## Y3Ni3Mg2N2 (space group R-3m)
r2SCAN results
energy of formation: -0.40 eV per atom

## ilmenite-type nickel titanate, R-3 ordered phase, 25% dissimilar pairs
HSE06 results
largest spin moment on one atom: 1.713 μB
experiment: NiTiO3 (R-3): ordered moment = 2.3 μB (for Ni, neutron diffraction)

## CsRbPtC2 (space group P3m1)
MACE-MPA-0 (machine-learned potential) results
energy of formation: -0.13 eV per atom

## molybdenum monoboride (space group I41/amd), P = 4 GPa
HSE06 results
theoretical band gap: 0.00 eV
experiment: MoB (α, I41/amd) at ambient pressure: band gap = 0 eV (metallic, no gap)

## barium metaniobate (space group Pmma)
GAM results
onset of strong absorption (10 per μm): 2.754 eV
reflectance at 589 nm: 21.30 %
refractive index at 589 nm: 2.714
extinction coefficient at 589 nm: 0.000
refractive index at 193 nm: 1.933
extinction coefficient at 193 nm: 0.638

## Co5Pt4Ni (space group Pmmm)
PBEsol results
net moment: 1.11 μB per atom

## AgZn2GaO4 (space group I-42m), at 8 GPa
HSEsol results
theoretical smallest direct gap: 1.884 eV

## In2Zr2Se3S3 (space group Pm)
BEEF-vdW results
density of states within about 0.2 eV of the Fermi level: 0.528 states/eV per atom

## CaAg2 (space group P6/mmm)
PBEsol+SOC results
density of states within about 0.2 eV of the Fermi level: 0.369 states/eV per atom
mean Fermi velocity: 8.212 10⁵ m/s

## Ba2SrCaSe3S (space group C2/m), C2/m ordered phase, 42% dissimilar pairs
HSE06 results
energy of formation: -2.25 eV per atom

## Ti4WCu3 (space group P4/mmm), (100) in-plane biaxial strain of -4.5%
r2SCAN results
volume: 14.5 Å³ per atom

## CoNi3TaGe (space group P3m1)
MACE-MPA-0 (machine-learned potential) results
elastic constant C44: 43.24 GPa
Poisson's ratio (Hill average): 0.372
longitudinal speed of sound in a polycrystal: 5.205 km/s
transverse speed of sound in a polycrystal: 2.348 km/s
elastic Debye temperature: 340.7 K

## Y2CAt2 (space group P-3m1), at the lattice parameters of In2CAt2
r2SCAN+D3(BJ) results
mean distance to the nearest neighbour: 2.793 Å
mean distance from the Y site to its 3 nearest neighbours: 2.552 Å

## C2H6Zn (space group P21/c), P = 6 GPa
HSE06+D3 results
theoretical band gap: 5.05 eV

## lithium hexafluorostannate (space group R3), at the lattice parameters of Li2PbF6
PBEsol results
bulk modulus: 27 GPa

## Sr2Ti2P2OF2 (space group I4/mmm)
SevenNet-0 (machine-learned potential) results
bulk modulus: 85 GPa

## Ga3AlP2As2 (space group Fmm2), (100) in-plane biaxial strain of +1.5%
PET-MAD-S 1.6+D3(BJ) (machine-learned potential) results
volume: 21.7 Å³ per atom

## MgZn3Se4 (space group Cm), Cm order with 42% unlike pairs
HSEsol results
theoretical band gap: 2.44 eV

## Mn3NP (space group Cmcm), FM spin arrangement
HSE06 results
theoretical band gap: 0.00 eV

## CuZr2Sb3 (space group P-4m2), (001) in-plane biaxial strain of +2%
LDA results
density of states within about 0.2 eV of the Fermi level: 0.562 states/eV per atom
energy relative to the unstrained cell: 9.076 meV/atom
mean in-plane stress, positive in tension: 3.489 GPa

## MgCu2ZnO4 (space group Pmm2), Pmm2 ordered phase, 67% dissimilar pairs
r2SCAN-L results
density of states within about 0.4 eV of the Fermi level: 0.414 states/eV per atom

## UAgSi (space group P63/mmc)
r2SCAN results
net moment: 1.00 μB per atom

## CoPtNi2Si4 (space group I4mm)
r2SCAN+rVV10+SOC results
theoretical band gap: 0.00 eV

## Cr4IrRhSi2 (space group P-4m2)
PET-OMat-S (machine-learned potential) results
shear modulus (Hill average): 90.37 GPa
Young's modulus (Hill average): 237.1 GPa
elastic constant C11: 330.1 GPa
elastic constant C12: 151.8 GPa
elastic constant C13: 148.3 GPa
elastic constant C33: 335.3 GPa

## MnPd5 (space group Amm2), uniaxially strained by +0.75% along [100]
PBEsol results
density of states within about 0.4 eV of the Fermi level: 1.288 states/eV per atom
energy relative to the unstrained cell: 0.494 meV/atom
uniaxial stress, positive in tension: 1.461 GPa

## Ta3Hg (space group Pm-3n)
RPA@r2SCAN results
remark: doubtful: it includes the strain energy of another functional's geometry
energy of formation: 0.23 eV per atom

## VMo3S7Se (space group Cm), at the lattice parameters of TaMo3S7Se
PBEsol+DMFT results
largest lasting moment of a d shell in the paramagnet: 0.273 μB
largest instantaneous moment of a d shell: 1.797 μB
mass enhancement of the quasiparticles: 1.209

## LuInAl2O6 (space group P4/mmm)
PBEsol results
lowest optical phonon at the zone centre (negative if imaginary): -369.2 cm⁻¹

## In2Ga3Al3As8 (space group P3m1)
GFN1-xTB (tight binding) results
volume: 23.4 Å³ per atom

## TaCo5 (space group Cmmm), FM spin arrangement
r2SCAN results
net moment: 1.05 μB per atom

## BaCu6As2 (space group P4/mmm)
PBEsol results
energy of formation: -0.28 eV per atom

## Sr2Pd2TeSeO12 (space group C2)
HSE06 results
theoretical band gap: 3.47 eV